Simulation summary

compound & space group & system & theory & remark & net magnetic moment μ [μB per atom] \\
\hline
C$_{4}$H$_{8}$CuN$_{2}$O$_{4}$ & P2$_{1}$/c, No. 14 & pressure: 2 GPa & MVS & - & 0.05 \\
FePt$_{6}$Au & P4/mmm, No. 123 & - & LDA & - & 0.52 \\
Ti2MnFeIr2Al2 & P-4m2 & on the lattice of Hf2MnFeIr2Al2 & HSE06 & - & 0.88 \\
LiMnAu$_{4}$Zn$_{2}$ & P4/mmm, No. 123 & with the lattice vectors of MnFeAu$_{4}$Zn$_{2}$ & PBEsol & - & 0.50 \\
Ag2UF6 & P-62m & - & GAM & - & 0.22 \\
CaCoF5 & C2/m & -3% biaxial strain in the (001) plane & PBEsol & - & 0.00 \\
BeMn$_{4}$Se$_{3}$Te$_{2}$ & Imm2, No. 44 & - & r2SCAN & not the ground state & 2.00 \\
NpSi$_{3}$ & P4/mmm, No. 123 & biaxially strained by +0.8% in the (001) plane & PBEsol+SOC & - & 0.00 \\
Hf2VS2Se4 & P-3m1 & -0.8% uniaxial strain along [0001] & rVV10 & - & 0.12 \\
Mn$_{2}$RhSe$_{4}$ & C2/m, No. 12 & ↑↑↓ spin order & WC & - & 0.24 \\
Re3Fe2Co3 & Pm & - & HISS & - & 0.63 \\
Fe$_{3}$PdPtNi$_{7}$ & Pmmm, No. 47 & - & AM05 & - & 1.17 \\
Mn4Co8SnPb3 & Pm-3m & -0.8% uniaxial strain along [001] & PBEsol & - & 1.27 \\
O & P42/mnm & - & HSE06+D3(BJ) & doubtful: it relaxed to a cell whose proportions differ from the given one's by over 8% & 1.00 \\
CsCl-type CoSi & Pm$\bar{3}$m, No. 221 & -0.8% [001] uniaxial strain & rSCAN & - & 0.46 \\
CaRuPb$_{2}$O$_{6}$ & R$\bar{3}$, No. 148 & +1.5% [1$\bar{1}$00] uniaxial strain & HSE06 & - & 0.20 \\
FeIr$_{2}$Co & Pmmn, No. 59 & biaxially strained by +1% in the (001) plane & MS-B86bl & - & 0.86 \\
CsMnBr$_{3}$ & P6$_{3}$/mmc, No. 194 & biaxially strained by +1% in the (0001) plane & PBEsol & not the ground state & 1.00 \\
Pd$_{3}$NiAu$_{2}$ & P4/mmm, No. 123 & (001)-layered antiferromagnetic order & r2SCAN & - & 0.00 \\
Hf$_{5}$Mn$_{4}$Cu & P4/mmm, No. 123 & -2.4% [110] uniaxial strain & HSE06 & - & 0.46 \\
Y4Co3Zn & Pmm2 & -1% biaxial strain in the (010) plane & PBEsol & - & 0.15 \\
BaLaFeTaO$_{6}$ & I$\bar{4}$, No. 82 & -2.4% uniaxial deformation along [100], cell otherwise fixed & PBEsol & - & 0.40 \\
C5H13Cl3N2Mn & P21 & - & HSE06+D3 & - & 0.21 \\
Pb$_{2}$VO$_{4}$ & I4/mmm, No. 139 & - & PBEsol & - & 0.14 \\
LiCa2RuO6 & I4/m & +1.6% uniaxial strain along [110] & OFR2 & - & 0.10 \\
BaReF$_{6}$ & R$\bar{3}$m, No. 166 & - & PBEsol & - & 0.38 \\
Cs$_{2}$Co$_{2}$Si$_{2}$O$_{7}$ & Pnn2, No. 34 & - & r2SCAN & - & 0.00 \\
MgMnSe$_{2}$ & P$\bar{4}$m2, No. 115 & pressure: 6 GPa & PBEsol+SOC & - & 1.25 \\
U$_{2}$PN$_{2}$ & I4/mmm, No. 139 & - & PBEsol & - & 0.55 \\
MnNi$_{2}$Li & Fm$\bar{3}$m, No. 225 & - & PBEsol & - & 1.03 \\
Fe$_{4}$Co$_{3}$NiB$_{4}$ & Amm2, No. 38 & - & rSCAN & - & 1.13 \\
CrPd$_{2}$Zn$_{6}$ & C2/m, No. 12 & - & PBEsol & - & 0.42 \\